## InAlTe3 (P21/m), +1.2% shear strain between [010] and [001]
rVV10 results
strain energy Es: 0.090 meV atom⁻¹
shear stress: 0.068 GPa

## Zn3S2Te (P3m1), -1.5% biaxial strain in the (0001) plane
Stillinger-Weber (force field) results
strain energy Es: 7.139 meV atom⁻¹
mean in-plane normal stress in the tension-positive convention: -3.386 GPa